DFT results

We ran r²SCAN with HSE06 band edges on the point defect Li_Ca in calcium aluminum tin oxide Ca2Al2Sn2O9 (#60) (optimal growth conditions for forming the defect) (remark: further charges may be stable) and found that its ΔEf(q = 0) with the Fermi energy at the VBM is 2.13 eV and its ΔEf(q = -1) with the Fermi energy at the VBM is 3.80 eV. When the point defect O_P in germanium diphosphide (#55) (4h position, fractional coordinates 0.05, 0.9, 0.5, optimal growth conditions for forming this defect) is calculated with r²SCAN+rVV10 with HSE06 band edges (remark: further charges may be stable), the ΔEf(q = +1) with the Fermi energy at the VBM is 1.13 eV, the ΔEf(q = 0) with the Fermi energy at the VBM is 2.04 eV and the ΔEf(q = -1) with the Fermi energy at the VBM is 2.92 eV. When the point defect In_Y in yttrium indium oxide (#185) (Wyckoff position 4b at (1/3, 2/3, 0.04), growth conditions that minimize the defect formation energy) is calculated with r²SCAN with HSE06 band edges, the ΔEf(q = +2) with the Fermi energy at the VBM is 0.02 eV, the ΔEf(q = +1) with the Fermi energy at the VBM is 0.05 eV and the ΔEf(q = 0) with the Fermi energy at the VBM is 0.66 eV. When Zn on Ga's site in β-Ga2Se3 (Cc) (site 4a at 0 0.09 0, in the growth that favours it most) is calculated with r²SCAN with HSE06 band edges (remark: further charges may be stable), the ΔEf(q = 0) with the Fermi energy at the VBM is 0.79 eV and the ΔEf(q = -1) with the Fermi energy at the VBM is 1.32 eV.